Within r2SCAN+D3(BJ)-ATM, the (010) surface plane of Ba₃P₄Zn₂ [No. 12] (d_slab = 8.6 Å) is found to have a computed electronic band gap of 0.36 eV.

Within WC, the (101̄0) surface plane of MgPb₂Se₃ [No. 164] (d_slab = 3.6 Å) is found to have a computed electronic band gap of 0.82 eV.

Within DFT (LDA), the (101̄0) surface plane of CaN₂Ta [No. 166] (d_slab = 9.1 Å) is found to have a computed electronic band gap of 0.00 eV.

Within hybrid DFT (HSE06), a (110) film of In₄MgSr₅ (approximately 9 Å thick, with Al on the outermost In sites) is found to have a computed electronic band gap of 0.00 eV.

Within WC, ScPt2Zn [I-4m2] is found to have a computed electronic band gap of 0.00 eV.

Within DFT (r2SCAN), the (0001) surface plane of Au₂Ga₂Sb [No. 194] (d_slab = 6.4 Å) is found to have a computed electronic band gap of 0.00 eV.

Within HISS, MgAgLa4HgSn [Pmmm] is found to have a computed electronic band gap of 0.00 eV.

The (100) surface plane of AgGeNiSr [No. 129] (d_slab = 5.9 Å) was studied in DFT (LDA), where its computed electronic band gap equals 0.00 eV.